AsBi3Te6 (0001) (R3m) / r²SCAN+D4 / surface formation energy 0.13 J/m^2
As2LaLi3 (P-3m1) / r²SCAN+rVV10 / calculated VBM–CBM gap 0.78 eV
Ag4HgI6 (Cc) / DFT-r2SCAN / calculated VBM–CBM gap 1.15 eV
Gd3MgO (Pm-3m) / Boltzmann equation in r²SCAN (remark: without scattering by electrons or spins; metallic, and in good metals electrons carry most of the heat; the lattice part leaves out scattering by electrons, so may be too high) / lattice thermal conductivity anisotropy ratio κ_max/κ_min at 300 K (BTE, r2SCAN) 1.00 / r2SCAN phonon thermal conductivity κph in the direction of poorest heat conduction at 300 K 7.35 W/m·K / directionally averaged lattice thermal conductivity κL at 300 K from the r2SCAN phonon BTE 7.35 W/m·K
TaNb2B4 (Immm) / DFT-r2SCAN / volume per atom 10.4 Å³ per atom
Ba3Lu2O5Te (P4/mmm), (001) surface / DFT-r2SCAN / surface formation energy 0.58 J/m^2
Li2P2S6 (C2/m) / r²SCAN+rVV10 / density 2.18 g/cc / ΔE vs. competing phases 16 meV per atom / cohesion energy 3.56 eV atom⁻¹
CaHf3N4 (Cmmm), start: r²SCAN / G0W0@r²SCAN / inelastic lifetime τ of 2 eV electrons in the G0W0 approximation 6.0 fs / inelastic mean free path of electrons at 2 eV from one-shot GW 4.2 nm / quasihole lifetime at 2 eV from one-shot GW 5.5 fs / hot-hole inelastic mean free path λh at 2 eV from one-shot GW 4.1 nm / inelastic mean free path of electrons at 5 eV from one-shot GW 1.2 nm
AsGePr2 (Cmcm) / DFT-r2SCAN / e-ph-limited resistivity at 300 K, minimised over current direction 49.17 μΩ cm
Hg2SeTe3Zn2 (C2) / r²SCAN+rVV10 / bulk modulus B0 50 GPa
NaBaSbSe3 (P21/c) / HSE06, with r²SCAN's spin-orbit correction / calculated energy gap of the photodiode's absorbing layer 2.21 eV
CaSiZn (P63/mmc) / DFT-PBEsol / electrical resistivity of a square nanowire 8 nm wide at 300 K 126.1 μΩ cm
CuOPTh (P4/nmm) / r²SCAN+rVV10 / bulk modulus B0 150 GPa
CaGe2O5 (P-1) / r²SCAN+rVV10 / magnetic moment 0.00 μB per atom
Ga4SnSb2Te (I-4) / DFT-HSE06 / heat of formation -0.22 eV atom⁻¹
cadmium diphosphide (P63/mmc) / Boltzmann transport at a constant relaxation time (r²SCAN's bands fitted to HSE06's, with spin-orbit coupling) / undoped Seebeck coefficient at 600 K -26 μV/K / electron conductivity effective mass at n = 10²¹ cm⁻³ and 600 K 0.16 m_e / n-type Seebeck coefficient S (CRTA, n = 10²¹ cm⁻³, T = 600 K) -46 μV/K / hole transport effective mass at 600 K and a carrier density of 10²¹ cm⁻³ 0.26 m_e / thermopower at 600 K for hole doping of 10²¹ cm⁻³ within the constant scattering time approximation 36.1 μV/K / electron complexity factor at 600 K and n = 10²¹ cm⁻³ 14.7
HfZrCu2Ga2 (Pmc21) / DFT-r2SCAN / density 9.21 g/cc / ΔE vs. competing phases 18 meV per atom / cohesion energy 4.73 eV atom⁻¹ / total density of states (TDOS) at EF 0.60 per eV per atom
SbScSe3 (P21/m) / DFT-HSE06 / calculated VBM–CBM gap 1.14 eV
HgTl2O (R3m) / G0W0@r²SCAN (with r²SCAN's spin-orbit coupling added) / calculated Eg^dir (G0W0+SOC) 1.20 eV / calculated Eg,dir − Eg (G0W0+SOC) 0.10 eV
Al2Se2S (Imm2), temperature: 300, mass of: S, mass: 79.0 / Boltzmann equation in r²SCAN, with S's mass set to 79 / relative coherence contribution to the lattice thermal conductivity at 300 K (BTE, r2SCAN, one element's mass changed) 0.59 % / 4-phonon to total scattering rate ratio τ_4ph⁻¹/τ_tot⁻¹ for heat-carrying modes with one element's mass rescaled (phonon BTE, r2SCAN, 300 K) 14.9 % / κ-weighted median phonon MFP at 300 K with mass substitution on one element (Boltzmann transport, r2SCAN meta-GGA) 62.9 nm / κL along a at 300 K (BTE, r2SCAN, one element's mass modified) 16.13 W/m·K / κL along b at 300 K (r2SCAN, phonon BTE, modified mass for one element) 8.72 W/m·K / c-axis lattice thermal conductivity at 300 K from the Boltzmann transport equation in r2SCAN with the atomic mass of one element altered 7.36 W/m·K
Br3PZn3 (Pm) / HSEsol (remark: without LO-TO splitting) / highest optical phonon frequency at Γ 409 cm⁻¹
MgSb2 (Immm) / r²SCAN+rVV10 / magnetic moment 0.00 μB per atom
chalcopyrite MgSiAs2 (I-42d) / Boltzmann equation in r²SCAN+rVV10 / fractional contribution of intermode tunnelling to κph at T = 300 K from the phonon Boltzmann equation in r2SCAN 0.65 % / lattice thermal conductivity anisotropy ratio κ_max/κ_min at 300 K (BTE, r2SCAN) 1.01 / smallest principal value of the lattice thermal conductivity tensor at 300 K from the Boltzmann transport equation with r²SCAN 19.69 W/m·K / average phonon broadening relative to mode frequency at 300 K from the BTE with the r2SCAN functional 0.54 % / directionally averaged lattice thermal conductivity κL at 300 K from the r2SCAN phonon BTE 19.75 W/m·K
Ag3Ge5P6 (I-43m) / DFT-r2SCAN / heat of formation -0.05 eV atom⁻¹